DFT results

| compound | system | method | remark | Bader charge of the As atom (as an adatom) [e] | Bader charge of the As atom (in the top layer) [e] |
|---|---|---|---|---|---|
| bare (110) face of GaP | reaction As (adatom) + P (top layer) → As (top layer) + P (adatom) (incorporation of an adatom), cell area 1.25 nm² | r2SCAN+rVV10 | charges from the smooth valence density | -0.14 | -0.55 |